Within LDA, a (101̄1) slab of Ir-Pd compound Ir₂Pd₃ in R3̄m, No. 166 (9.4 Å slab) is found to have a DOS near EF (about ±0.2 eV) of 1.429 states/eV per atom. Within r2SCAN+D3(BJ)-ATM, a (1 0 0) slab of SrTcO₃ (strontium technetium oxide) in C2/m, No. 12 (12.2 Å slab) is found to have a surface formation energy of 0.62 J/m². Within PET-OMAD-S (machine-learned potential), a neutral Ru antisite on the Rh site (next to 2 Pt, 4 Rh and 6 Ru) in Ru-Rh-Pt compound Ru₅Rh₄Pt in Pm, No. 6 (40-site supercell, all Δμ = 0 relative to the elemental phases) is found to have a defect formation energy of -0.01 eV. Within r2SCAN, substitutional Sb on the Sn site (site 2 of 2) in a sheet of HfSn₂PtSe₈ (hafnium tin platinum selenide) (1 of 6 replaced) is found to have an energy of substitution of 0.89 eV. Within SevenNet-0 (machine-learned potential), a neutral H interstitial in Ti-Mo-Pt compound Ti₃Mo₂Pt in P4/mmm, No. 123 (24-site supercell, all Δμ = 0 relative to the elemental phases) is found to have a defect formation energy of -0.39 eV. Substitutional Cu on the Pd site in Sr₂PdNiAs₄ (strontium palladium nickel arsenide) in Pm, No. 6 (1 of 4 replaced) was studied in r2SCAN+SOC (remark: doubtful: it includes the strain energy of another functional's geometry), where its energy of substitution equals 0.74 eV. Within PBEsol, a slab cut parallel to the (112̄0) plane of BaTiF₆ (barium titanium fluoride) (around 7 Å in thickness) is found to have an electron affinity χ of 4.37 eV. Zr substituting for W (next to 4 Ag, 4 Al and 4 Cu) in W2Ag2CuAl3 in P4mm (1 in 8) was studied in PBEsol, where its energy of substitution equals -1.51 eV. Within HSE06, the Hf-Co-Au compound Hf₂CoAu in P2₁/m, No. 11 (remark: doubtful: it includes the strain energy of another functional's geometry) is found to have a ΔHf of -0.29 eV atom⁻¹. Substitutional Na on the Se site in β-GaSe in P6₃/mmc, No. 194 (1 of 16 replaced) was studied in rVV10 (remark: doubtful: the moment doesn't fit the electron count, so bands are partly filled on this k-mesh), where its total magnetization of the cell equals 0.778 Bohr magnetons and its maximum atom-resolved spin moment equals 0.064 Bohr magnetons. the Ba₂CdB₂O₆ (1 0 0) surface in C2/m, No. 12 (12.7 Å slab) was studied in PBEsol, where its electron affinity χ equals 1.51 eV. TiHfZr7 in P-6m2 was studied in r2SCAN, where its density ρ equals 7.186 g/cm^3, its mean nearest-neighbor separation equals 2.914 angstrom, its cell length a equals 8.626 angstrom, its lattice parameter c equals 3.101 angstrom, its mean bond length at the Zr site for 11-fold coordination equals 3.148 angstrom and its mean bond length at the Hf site for 11-fold coordination equals 3.244 angstrom. A (0 1 0) slab of Nb-Ru-Cu-Al compound NbRu₄CuAl₄ in Amm2, No. 38 (8.4 Å slab) was studied in PBEsol, where its surface formation energy equals 2.29 J/m². Within PBEsol, the Fe-Ga compound Fe₃Ga in Pm3̄n, No. 223 is found to have a DOS near EF (about ±0.4 eV) of 0.735 states/eV per atom, a spin polarisation near the Fermi level of -5.16 % and a maximum atom-resolved spin moment of 2.223 Bohr magnetons. Experimentally, Fe3Ga (Fm-3m) has an ordered moment of 2.18 μB (for Fe, 298 K, site D). Zn substituting for Ga (14-fold site) in ScRuGa3 in Pm-3m (1 in 18) was studied in r2SCAN (remark: doubtful), where its energy of substitution equals 0.22 eV. Within r2SCAN, substitutional Mg on the Pd site in FeSi-type PdAl (1 of 16 replaced) is found to have a DOS near EF (about ±0.4 eV) of 0.173 states/eV per atom.